| Formula | System | Functional | Remark | Result |
|---|---|---|---|---|
| Ge (Fd-3m) with Ga on 0.463% of the Ge sites (2.0×10²⁰ cm⁻³) | periodic array of neutral dopants, at the undoped r2SCAN lattice, no spin-orbit coupling, conduction band edge taken at L | LAK on r2SCAN geometries | not checked against measurements | Ω_cell × rms hole–dopant matrix element Mkk′ for k and k′ 0.37 Å⁻¹ apart at 0.16 eV from the band edge 75 eV Å³ |
| GaN:Mg (P63mc, [Mg] = 1.2×10²¹ cm⁻³, 2.78% of Ga sites) | periodic array of neutral dopants, at the undoped r2SCAN lattice, no spin-orbit coupling | LAK on r2SCAN geometries | not checked against measurements | Ω_cell × rms hole–dopant matrix element Mkk′ for k and k′ 0.61 Å⁻¹ apart at 0.17 eV from the band edge 27 eV Å³ |
| heavily doped Si (Fd-3m) with Al substituting for 1.85% of the host atoms (9.2×10²⁰ cm⁻³) | periodic array of neutral dopants, at the undoped r2SCAN lattice, no spin-orbit coupling | DFT-r2SCAN | not checked against measurements | Ω_cell × rms hole–dopant matrix element Mkk′ for k and k′ 0.67 Å⁻¹ apart at 0.38 eV from the band edge 45 eV Å³ |
| InP (F-43m) with Cd on 6.25% of the In sites (1.2×10²¹ cm⁻³) | periodic array of neutral dopants, at the undoped r2SCAN+rVV10 lattice, no spin-orbit coupling | DFT-r2SCAN | not checked against measurements | Ω_cell × rms hole–dopant matrix element Mkk′ for k and k′ 0.76 Å⁻¹ apart at 0.25 eV from the band edge 69 eV Å³ |